With PBE+SOC, we obtain for AlB2-type hafnium diboride (at 4 GPa) a DOS within ~0.2 eV of E_F of 0.098 states/eV per atom.
With PBE, we obtain for a two-dimensional crystal of SnSSe (lattice fixed to that of WSSe) a DOS within ~0.2 eV of E_F of 0.652 states/eV per atom.
Calculations on 1T-platinum ditelluride with LDA yield a DOS within ~0.2 eV of E_F of 0.413 states/eV per atom.
With SCAN, we obtain for AgAu2Sn [F-43m] a DOS within ~0.2 eV of E_F of 0.263 states/eV per atom and a mean Fermi velocity ⟨v_F⟩ of 9.742 10⁵ m/s.
With rSCAN, we obtain for Pt (platinum) [Fm-3m] a DOS within ~0.2 eV of E_F of 1.704 states/eV per atom and a mean Fermi velocity ⟨v_F⟩ of 4.442 10⁵ m/s.
Calculations on Mn6ZnGeC2 [P4/mmm] with r²SCAN yield a DOS within ~0.2 eV of E_F of 0.566 states/eV per atom, a spin polarisation of the electronic states near the Fermi level of -27.05 % and a maximum site-projected spin moment of 2.472 μB.
With PBE+D3(BJ), we obtain for AgIn2Sn2 [I4mm] (-0.75% biaxial strain in the (001) plane) a DOS within ~0.2 eV of E_F of 0.457 states/eV per atom, a strain-induced change in total energy of 0.524 meV atom⁻¹ and a mean biaxial stress (tension positive) of -0.276 GPa.
With LDA+SOC, we obtain for TaTiC2 [P4/mmm] (at 5 GPa) a DOS within ~0.2 eV of E_F of 0.300 states/eV per atom and a mean Fermi velocity ⟨v_F⟩ of 6.824 10⁵ m/s.
Calculations on PtPdGeSi [Pmc21] with LAK yield a DOS within ~0.2 eV of E_F of 0.235 states/eV per atom.
Calculations on Heusler LiAg2In [Fm-3m] (+1% uniaxial strain along [111]) with LDA yield a DOS within ~0.2 eV of E_F of 0.281 states/eV per atom and a mean Fermi velocity ⟨v_F⟩ of 12.32 10⁵ m/s.
With LDA, we obtain for Nb2S5 [I4/mmm] a DOS within ~0.2 eV of E_F of 0.441 states/eV per atom.
Calculations on FePt2 [I4/mmm] (lattice fixed to that of FeNi2) with PBE yield a DOS within ~0.2 eV of E_F of 0.989 states/eV per atom, a mean Fermi velocity ⟨v_F⟩ of 4.410 10⁵ m/s, a spin polarisation of the electronic states near the Fermi level of 22.00 % and a maximum site-projected spin moment of 2.105 μB.
Calculations on Sc2GeSi [Amm2] (biaxially strained by -0.5% in the (001) plane) with PBEsol yield a DOS within ~0.2 eV of E_F of 0.498 states/eV per atom, a mean Fermi velocity ⟨v_F⟩ of 4.464 10⁵ m/s, a strain-induced change in total energy of 0.837 meV atom⁻¹ and a mean biaxial stress (tension positive) of -1.338 GPa.
With vdW-DF-cx, we obtain for Se (selenium) [Pm-3m] a DOS within ~0.2 eV of E_F of 0.516 states/eV per atom and a mean Fermi velocity ⟨v_F⟩ of 15.77 10⁵ m/s.
With LDA, we obtain for SnHfGe2 [P-4m2] (remark: doubtful) a DOS within ~0.2 eV of E_F of 0.225 states/eV per atom.
With LDA, we obtain for CuIn2 [Amm2] (at 0.5 GPa) a DOS within ~0.2 eV of E_F of 0.382 states/eV per atom.
Calculations on MoTi3Si2Ge2 [Pmm2] with WC yield a DOS within ~0.2 eV of E_F of 0.535 states/eV per atom.
Calculations on LiWO2 [R-3m] with WC yield a DOS within ~0.2 eV of E_F of 0.209 states/eV per atom and a mean Fermi velocity ⟨v_F⟩ of 7.286 10⁵ m/s.
With PBEsol, we obtain for SrAlSi [P-6m2] a DOS within ~0.2 eV of E_F of 0.413 states/eV per atom and a mean Fermi velocity ⟨v_F⟩ of 5.804 10⁵ m/s.
With PBE, we obtain for MnFeAlAs [P21] a DOS within ~0.2 eV of E_F of 0.594 states/eV per atom, a spin polarisation of the electronic states near the Fermi level of -59.14 % and a maximum site-projected spin moment of 1.984 μB.
With optB86b-vdW, we obtain for NaSr2OsS6 [Fm-3m] (at 1.5 GPa) a DOS within ~0.2 eV of E_F of 0.856 states/eV per atom.
With LDA, we obtain for Ni3Ag3Al2 [Pmm2] a DOS within ~0.2 eV of E_F of 0.550 states/eV per atom.
Calculations on Sn6PAs3 [R-3m] (at 0.5 GPa) with PBEsol (remark: doubtful) yield a DOS within ~0.2 eV of E_F of 0.283 states/eV per atom.
With LAK, we obtain for SbFeO3 [R3m] (ε_[1-100] = +3%, uniaxial) a DOS within ~0.2 eV of E_F of 0.111 states/eV per atom, a spin polarisation of the electronic states near the Fermi level of -25.82 % and a maximum site-projected spin moment of 4.212 μB.